Calculated properties

- tetragonal Si<sub>3</sub>Ge<sub>2</sub>Sn [I-4m2, tetragonal], uniaxial strain ∥ [001]: -1.2%: vdW-DF3-opt2 cell volume per atom 23.2 Å3/atom
- trigonal In<sub>2</sub>GaAlSb<sub>4</sub> [P3m1, trigonal]: PET-OMAD-S (machine-learned potential) (remark: without LO-TO splitting) highest optical phonon frequency at Γ 302 cm⁻¹
- monoclinic Cd<sub>2</sub>ICl<sub>3</sub> [Cm, monoclinic]: r2SCAN+rVV10 directional harmonic mean hole mass ⟨1/m<sub>h</sub>*⟩⁻¹ 0.700 m_0
- tetragonal Ba<sub>2</sub>ZrS<sub>2</sub>Se<sub>2</sub> [I4/mmm, tetragonal]: PBEsol formation energy -1.93 eV/atom